DFT results

## rhombohedral BaMn(SeO₄)₂ in R3̄
r²SCAN+U results
effective density of valence states at 300 K: 5.3e+20 per cm³
distance to the next valence band of its spin: 0.01 eV
distance to the valence top of the other spin: 1.51 eV